DFT (r2SCAN) predicts that Rb₂TiTeO₆ in R3 (T/K = 300) has a lattice thermal conductivity κ_L in the a direction of 3.8 W/mK, a lattice contribution to the b-axis thermal conductivity of 3.8 W/mK and a lattice thermal conductivity κ_l in the c direction of 1.7 W/mK.

DFT (r2SCAN) gives MgCdS2 in P-4m2 (at 300 K) a phonon thermal conductivity of 12 W/mK, an isotopically pure lattice thermal conductivity of 12 W/mK, a phonon thermal conductivity κ_ph in grains of size 100 nm of 6.1 W/mK, a lattice thermal diffusivity α_L of 7.7 mm²/s, a ρc_v of 1.56 MJ/(m³ K) and a mode-heat-capacity-weighted average anharmonic linewidth as a percentage of frequency of 1.3.

DFT (r2SCAN) predicts that ytterbium orthoaluminate in Pnma (T/K = 600) has a phonon thermal conductivity of 5.0 W/mK, an isotopically pure lattice thermal conductivity of 5.0 W/mK, a phonon thermal conductivity κ_ph in grains of size 100 nm of 3.8 W/mK, a lattice thermal diffusivity α_L of 1.3 mm²/s, a ρc_v of 3.81 MJ/(m³ K) and a mode-heat-capacity-weighted average anharmonic linewidth as a percentage of frequency of 3.4.

r2SCAN+rVV10 predicts that Ba₄SeS₃ in Cmmm (T/K = 300) has a phonon thermal conductivity of 5.3 W/mK, an isotopically pure lattice thermal conductivity of 5.3 W/mK, a phonon thermal conductivity κ_ph in grains of size 100 nm of 2.9 W/mK, a lattice thermal diffusivity α_L of 4.4 mm²/s, a ρc_v of 1.20 MJ/(m³ K) and a mode-heat-capacity-weighted average anharmonic linewidth as a percentage of frequency of 2.1.